OH-covered a-HfO2 with 6.7 OH sites per nm², reaction O-H* + InMe3 → O-InMe2* + CH4 (first ligand exchange), simulation cell of area 1.19 nm² / r²SCAN+rVV10 (remark: not checked against measurements; one patch of a glass that a learned potential made) / ΔE_ads of the pre-reaction complex (negative when bound) -1.17 eV / reaction energy after byproduct desorption, relative to the separated reactants -2.08 eV / overall reaction energy at the most favourable site found (isolated reactants → isolated products) -2.14 eV / reaction energy from isolated reactants to adsorbed products (before desorption) -2.28 eV / energy cost of releasing the product molecule from the surface into the gas phase 0.19 eV
Rh(acac)(CO)2* → Rh(CO)2* + acac* on Rh(211)/NH (7.9 NH per nm²), 1.78 nm² cell, acac: acetylacetonate / r²SCAN+rVV10//rev-vdW-DF2 (remark: the same calculation in rev-vdW-DF2 missed its lab check on clean surfaces' barriers; DFT didn't follow the whole path; the slab's lower magnetic state isn't used) / forward activation barrier from the adsorbed reactant 1.30 eV / transition-state energy relative to the gas-phase reactant -0.95 eV
clean (001) surface of germanium with 2×1 periodicity, reaction GeH3C4H9(g) → GeH2C4H9* + H* (dissociative adsorption) at the two atoms of one dimer (bare Ge and bare Ge), surface supercell of 2.56 nm² / transition-state theory on rev-vdW-DF2//r²SCAN+rVV10 (remark: r2SCAN+rVV10 missed its lab check on barriers) / log₁₀ of the first-order rate constant for reaction from the adsorbed state, in s⁻¹, at 300 °C 6.9 / log₁₀ of the first-order rate constant for reaction from the adsorbed state, in s⁻¹, at 400 °C 7.6 / log₁₀ of the first-order rate constant for reaction from the adsorbed state, in s⁻¹, at 500 °C 8.2
amorphous oxide of In and Ga in the atomic ratio 1:2, O atom (bonded to 1 In and 2 Ga; 3.51 Å from the defect) at an O vacancy holding one H (charge +1; as H on metal; the missing O was bonded to 1 In and 2 Ga; nearest metals Ga at 1.7 Å, In at 2.0 Å, Ga at 2.6 Å, Ga at 3.3 Å and In at 3.4 Å) / HSE06 on r²SCAN geometries (remark: such values missed their lab check; a learned potential made the glass) / oxygen-17 quadrupolar coupling C_Q 5.52 MHz
reaction Ru(cymene)(chd)* → Ru(cyclo[CH2CHCHCHCHCH])(cymene)* + H* on Ru(10-15) precovered with 5.9 O per nm², 1.69 nm² cell, chd: 1,3-cyclohexadiene, cymene: p-cymene / optB88-vdW//rev-vdW-DF2 (remark: the same calculation in rev-vdW-DF2 missed its lab check on clean surfaces' barriers; the layer rearranges into a higher form than its reference, and a lower one may exist; an adsorbate's ring lies on the surface, and has nearly left its metal; an adsorbed state may be short-lived; it may split as it lands; the barrier may be far too high, as the path may not begin at the reactant's lowest pose; the search may have missed a lower arrangement of the layer) / forward activation barrier from the adsorbed reactant 0.62 eV
zircon-type ZrSiO4, interstitial H atom (H_i), charge -1, C2h symmetry, atom: the defect's H, with 2 Si as neighbours / r²SCAN / on-site force constant along the stiffest axis (all other atoms fixed) 16.7 eV/Å² / middle eigenvalue of the on-site force-constant matrix with all other atoms held fixed 7.34 eV/Å² / smallest eigenvalue of the on-site force-constant matrix with all other atoms held fixed 3.43 eV/Å² / harmonic ZPE(H) − ZPE(D) 80 meV
theta-Al2O3 in C2/m, N-vacancy pair (N_O–V_Al), charge 0, spin 1, on the Al site with 4 O at a mean 1.77 Å and the O site with 3 Al at a mean 1.83 Å, about Cs symmetry, nucleus: O with 4 Al at 1.79 to 2.02 Å, 3.2 Å from the atom with the most spin / DD-PBE0 on HSE06 geometries / ¹⁷O A_iso -5.71 MHz / A_dip(¹⁷O) (A∥ = A_iso + 2A_dip) -1.04 MHz / quadrupolar coupling constant χ of oxygen-17 0.81 MHz / local spin population from Voronoi analysis 0.011 electrons
ligand redistribution ScBr3(g) + SiCl4(g) → ScBr2Cl(g) + SiBrCl3(g) / r²SCAN-D4//ωB97X-D3(BJ) (remark: not checked against measurements) / enthalpy of the singlet transition state relative to the separated reactants at 298 K 42.1 kJ/mol